Computed values

r²SCAN+U run on BiWO2 (R-3m) finished: worst-axis resistivity scaling figure of merit ρ_0 × λ = 244 ×10⁻¹⁶ Ω m²